Simulation summary

We ran PBEsol ΔSCF on r²SCAN+rVV10 geometries on an N atom (bonded to N, and to Ti of the surface) of intact adsorbed N2O on bare anatase TiO2(101) (coverage 0.86 per nm²) (remark: not checked against measurements; less sure, as electrons probably drifted into a level that the hole pulls down) and found that its N 1s binding energy shift relative to N bonded to N in gas-phase N2O is -1.21 eV.

When an N atom (bonded to 3 Si at 1.72 to 1.94 Å; 2.5 Å from the defect's centre; 0.8 Å into the amorphous Si3N4 from the interface) at interstitial H (charge -1; 1.0 Å into the Si from the interface) in a stack of Si3N4 on Si(001) is calculated with r²SCAN ΔSCF on HSE06 geometries (remark: atoms' shifts narrowly missed their lab check; one small model of the interface), the N 1s core-level shift relative to the same atom in the defect-free structure is 0.80 eV.

We ran PBEsol ΔSCF on r²SCAN+rVV10 geometries on an N atom (in C7H12HfNO; bonded to 2 C and Hf, and to Zr of the surface) of the adsorbed product of the step O-Hf(C5H5)(NMe2)2* + H2O → O-Hf(C5H5)(NMe2)(OH)* + HNMe2 (earlier: HfCp(NMe2)3 binds at O-H and loses NMe2 as HNMe2) on surface-hydroxylated m-ZrO2(-111) (4.5 OH_br/nm²) (θ = 0.75 nm⁻²) (remark: not checked against measurements; the product may have lower forms) and found that its N 1s CLS referenced to N bonded to 2 C and Hf in free CpHf(NMe2)3, average of 3 like atoms is -0.01 eV.

We ran r²SCAN ΔSCF on HSE06 geometries on an N atom (bonded to 4 Ga at 1.89 to 2.01 Å; 2.8 Å from the defect's centre; 1.4 Å into the GaN from the interface at the Ga face (0001) of GaN) at an O vacancy with added F (charge 0; spin moment 1 μB; 1.0 Å into the amorphous SiO2 from the interface at the Ga face (0001) of GaN) in a stack of SiO2 on the polar faces of GaN (remark: atoms' shifts narrowly missed their lab check; one small model of the interface; the mean of any spin-split line) and found that its N 1s CLS vs. the mean BE in the defect-free GaN interior is -0.22 eV.

We ran HSE06 ΔSCF on r²SCAN+rVV10 geometries on an N atom (bonded to 2 C and Si) of intact adsorbed SiMe2(NMe2)2 on clean (110) surface of GaAs (θ = 0.74 nm⁻²) (remark: not checked against measurements) and found that its N 1s photoemission peak shift on the binding-energy scale, taking N coordinated to 2 C and one Si in vapor-phase SiMe2(NMe2)2 as zero is 0.15 eV.

We ran HSE06 ΔSCF on r²SCAN+rVV10 geometries on an N atom (in C11H24N3Zr; bonded to 2 C and Zr; accepting an H bond from O; one of 2 alike) of reacted ZrCp(NMe2)3 (turned into C11H24N3Zr (with H from the slab, on O)) on Si(100)-(2×1) with every dimer capped by one OH and one H, the OH groups aligned on one side of the row (θ = 0.85 nm⁻²) (remark: not checked against measurements; the surface is metastable, as it has a lower form; other products may be lower) and found that its shift in N 1s binding energy from N bonded to 2 C and Zr in gas-phase ZrCp(NMe2)3 (mean over 3 atoms) is -0.68 eV.

When an N atom (in C8H25HfN4; bonded to 2 C and Hf; one of 3 alike) of reacted Hf(NMe2)4 (turned into C8H25HfN4 (with H from the slab, on O)) on hydroxylated wurtzite ZnO(10-10) with 3.0 terminal OH, 3.0 bridging OH and 3.0 H2O per nm² (θ = 0.75 nm⁻²) is calculated with PBEsol ΔSCF on r²SCAN+rVV10 geometries (remark: not checked against measurements; other products may be lower), the ΔEB(N 1s) vs. N bonded to 2 C and 1 Hf in Hf(NMe2)4(g) is -0.71 eV.

We ran HSE06 ΔSCF on r²SCAN+rVV10 geometries on an N atom (in C4H13AlNO; bonded to 3 C and Al) of the adsorbed product of the step O-AlH2(NEtMe2)* + H2O → O-AlH(OH)(NEtMe2)* + H2 (earlier: AlH3(NEtMe2) binds at O-H and loses H as H2) on hydroxylated α-Al2O3(0001), with 15.3 bridging OH per nm² (coverage 0.73 per nm²) (remark: not checked against measurements; the product may have lower forms) and found that its core-level N 1s binding-energy shift (relative to N bonded to 3 C and Al in gaseous AlH3(NEtMe2)) is -2.18 eV.

We ran HSE06 ΔSCF on r²SCAN+rVV10 geometries on an N atom (in C3H8N; bonded to 2 C, and to Al of the surface) of reacted Hf(NEtMe)4 (split into C9H24HfN3 (on Al and N) and C3H8N (on Al)) on clean (10-10) surface of AlN (θ = 0.59 nm⁻²) (remark: not checked against measurements; other products may be lower) and found that its EB(N 1s) − EB(N 1s of N bonded to 2 C and one Hf in gaseous TEMAH) is -0.10 eV.

We ran PBEsol ΔSCF on r²SCAN+rVV10 geometries on an N atom (bonded to 2 C, and to Hf of the surface) of intact adsorbed pyridine on hydroxylated m-HfO2(-111) with 2.3 terminal OH, 2.3 bridging OH and 2.3 H2O per nm² (θ = 0.76 nm⁻²) (remark: not checked against measurements) and found that its N 1s XPS binding-energy shift relative to N bonded to 2 C in gas-phase py is 0.27 eV.

When nitrogen at the selenium position complexed with aluminum at the zinc position (NSe–AlZn) in ZnSe (charge 0, atom: N with 1 Al at 1.85 Å and 3 Zn at 2.02 Å, part of the defect) is calculated with HSE06 ΔSCF on r²SCAN geometries (remark: such values missed their lab check), the N 1s core-level binding energy shift relative to substitutional N on the Se site in charge state -1 is 0.81 eV.

When an N atom (bonded to 3 Si at 1.69 to 1.94 Å; 4.3 Å from the defect's centre; 1.8 Å into the amorphous Si4O5N2 from the interface) at a Si dangling bond (backed by three Si, a model of the Pb1 centre) with added O (charge -1; 0.2 Å into the Si from the interface) in a stack of Si4O5N2/Si(001) is calculated with r²SCAN ΔSCF on HSE06 geometries (remark: atoms' shifts narrowly missed their lab check; one small model of the interface), the N 1s core-level shift relative to the same atom in the defect-free structure is -1.31 eV.

We ran r²SCAN ΔSCF on nitrogen at the oxygen position complexed with nitrogen at the oxygen position (NO–NO) in tetragonal ZrSiO4 (I4_1/amd) (charge 0, atom: N with 1 N at 1.52 Å, 1 Si at 1.70 Å and 1 Zr at 2.07 Å, part of the defect) (remark: such values missed their lab check) and found that its N 1s core-level binding energy shift relative to substitutional N on the O site in charge state -1 is 2.44 eV, its N 1s initial-state CLS vs. N_O (q = -1) is 2.27 eV and its core-hole screening contribution to the N 1s binding-energy shift with respect to substitutional N_O with charge -1 is 0.17 eV.

When an N atom (bonded to 1 H at 1.02 Å, 1 Si at 1.71 Å and 1 Ga at 1.89 Å; 3.9 Å from the defect's centre; 1.2 Å into the amorphous Si3N4 from the interface at the metal face (0001) of Al0.25Ga0.75N) at interstitial H (charge -1; 0.9 Å into the amorphous Si3N4 from the interface at the metal face (0001) of Al0.25Ga0.75N) in a stack of Al0.25Ga0.75N capped with Si3N4 on its polar surfaces is calculated with r²SCAN ΔSCF on HSE06 geometries (remark: atoms' shifts narrowly missed their lab check; one small model of the interface; a bond of the stack has broken), the N 1s core-level shift relative to the same atom in the defect-free structure is -2.88 eV.

We ran HSE06 ΔSCF on r²SCAN geometries on Cd on Ga's site in wurtzite GaN (P63mc) (charge -1, atom: N with 3 Ga at 1.89 to 1.90 Å and 1 Cd at 2.18 Å, 2.2 Å from the defect) (remark: such values missed their lab check) and found that its N 1s core-level shift relative to the perfect crystal is -1.03 eV.

We ran PBEsol ΔSCF on r²SCAN+rVV10 geometries on an N atom (bonded to 2 C and Zr, and to Mo of the surface; one of 3 alike) of intact adsorbed ZrCp(NMe2)3 on Mo(110), with half a layer of O in threefold hollows (2×1) (coverage 0.89 per nm²) (remark: not checked against measurements; at best metastable, as a reacted form is lower) and found that its core-level N 1s binding-energy shift (relative to N bonded to 2 C and Zr in gaseous ZrCp(NMe2)3, a mean over 3 such atoms, after adding the adsorbate-free surface's work function) is 0.27 eV.

When an N atom (in a molecule with no bond to the surface; bonded to 2 C and Si; one of 3 alike) of intact adsorbed SiH(NMe2)3 on TMS-functionalized α-cristobalite SiO2(101) with 2.4 O-TMS and 2.4 OH per nm² (θ = 0.61 nm⁻²) is calculated with PBEsol ΔSCF on r²SCAN+rVV10 geometries (remark: not checked against measurements; one of several forms of this termination), the N 1s XPS chemical shift vs. gas-phase SiH[N(CH3)2]3 (N bonded to 2 C and Si) is -0.33 eV.

When an N atom (bonded to 2 C and Si) of intact adsorbed SiMe2(NMe2)2 on uncovered (100) face of Si0.5Ge0.5, reconstructed into asymmetric dimers with primitive (2×2) periodicity (θ = 0.82 nm⁻²) is calculated with r²SCAN ΔSCF on r²SCAN+rVV10 geometries (remark: not checked against measurements; one random arrangement of the alloy; at best metastable, as a reacted form is lower), the N 1s photoemission peak shift on the binding-energy scale, taking N coordinated to 2 C and one Si in vapor-phase SiMe2(NMe2)2 as zero is 0.87 eV, the initial-state contribution to the N 1s core-level shift relative to N bonded to 2 C and Si in gas-phase SiMe2(NMe2)2 is 2.08 eV and the N 1s final-state shift referenced to N bonded to 2 C and Si in the free Me2Si(NMe2)2 molecule is -1.21 eV.

We ran r²SCAN ΔSCF on an N atom (bonded to 5 Ti at 1.95 to 2.42 Å; 2.9 Å from the defect's centre; 0.3 Å into the electrode from the electrode's outer plane) at O on N's site (0.3 Å into the electrode from the electrode's outer plane) in a stack of O-enriched TiN(001)/monoclinic HfO2(010)/TiN(001) heterostructure (O excess of 7.5 nm⁻²) (remark: atoms' shifts narrowly missed their lab check; one small model of the interface) and found that its N 1s core-level shift relative to the same atom in the defect-free structure is 0.21 eV.

We ran HSE06 ΔSCF on an N atom (bonded to 2 Si at 1.72 to 1.77 Å and 1 Sb at 2.18 Å; bonded to the added Sb; 5.1 Å into the amorphous Si3N4 from the other interface) at a Si dangling bond (backed by three N) with Sb in place of the Si (charge 0; 6.6 Å into the amorphous Si3N4 from the interface) in a stack of SiO2-on-Si3N4 structure (remark: atoms' shifts narrowly missed their lab check; one small model of the interface) and found that its N 1s chemical shift from the average binding energy in the bulk-like region of the amorphous Si3N4 in the absence of the defect is -0.30 eV.

When an N atom (bonded to 2 C and Sn; one of 2 alike) of intact adsorbed Sn(NMe2)4 on bare NiSi(010), in the setting Pnma, whose b is the shortest axis (coverage 0.44 per nm²) is calculated with RPBE ΔSCF on r²SCAN+rVV10 geometries (remark: not checked against measurements; the thin slab distorts; the surface is metastable, as it has a lower form; at best metastable, as a reacted form is lower), the Fermi-referenced nitrogen 1s binding energy plus the adsorbate-free surface's work function, minus the 1s binding energy of nitrogen bonded to 2 C and Sn in gaseous Sn(NMe2)4 is -1.58 eV.

When an N atom (in C8H24N4Ta; bonded to 2 C and Ta, and to Ga of the surface) of the adsorbed product of the step Ta(NMe2)5 → Ta(NMe2)4* + NMe2* on InGaZnO4 (amorphous, bare surface) (θ = 0.86 nm⁻²) is calculated with r²SCAN ΔSCF on r²SCAN+rVV10 geometries (remark: not checked against measurements; one small patch, and a learned potential made the glass; the product may have lower forms), the N 1s core-level shift vs. N bonded to 2 C and Ta in gas-phase Ta(NMe2)5, averaged over 5 such atoms is 1.44 eV, the initial-state component of the N 1s core-level shift (CLS) with respect to N bonded to 2 C and Ta in the free Ta(NMe2)5 molecule, averaged over the 5 such atoms is 2.42 eV and the ΔEFS, final-state part of the N 1s CLS referenced to N bound to 2 C and Ta in gaseous Ta(N(CH3)2)5, mean of 5 such atoms is -0.98 eV.